Calculated properties

With r2SCAN meta-GGA, we obtain for Sr$_{3}$AlO$_{4}$F (I4/mcm) an electron polaron coupling constant α of 2.85, an e⁻ polaron binding energy of 145 meV, a polaronic electron mass of 0.76 m_e, a hole polaron coupling constant (Froehlich alpha) of 6.65 and a mean longitudinal optical phonon energy of 49 meV. With r2SCAN meta-GGA, we obtain for BaSrZnN$_{2}$ (I4mm) a relative change in cell parameter a (%) for a relative volume change of 1% of 0.41 and a percentage change in lattice constant c for a volume change of 1% of 0.19.